Computed values

Q: What does PET-OMAD-S (machine-learned potential) give for InBiSe2 (space group R3m)?
A: The bulk modulus is 37 GPa.

Task: estimate the GGA-PBEsol result for CsKLi4AsP (space group Pmm2).
Answer: bulk modulus 22 GPa

Q: What does PET-OMat-S (machine-learned potential) give for CoNiIn2 (space group P4/mmm)?
A: The bulk modulus is 115 GPa.

Q: What does PET-OMat-S (machine-learned potential) give for Sr2CuPbTe4 (space group P2/m)?
A: The bulk modulus is 31 GPa.

Task: estimate the GGA-PBEsol result for Sn2GeSiO8 (space group C2/m).
Answer: bulk modulus 225 GPa

Q: What does HSE06 give for MgMnCo2 (space group P4/mmm) (remark: doubtful: it relaxed to a cell whose proportions differ from the given one's by over 8%)?
A: The bulk modulus is 67 GPa.

Task: estimate the PET-OMAD-S (machine-learned potential) result for MgTiIrIn (space group F-43m).
Answer: bulk modulus 144 GPa

Q: What does PET-OMAD-S (machine-learned potential) give for ordered Sr0.5Ca0.5Ag (space group P4/mmm)?
A: The bulk modulus is 35 GPa.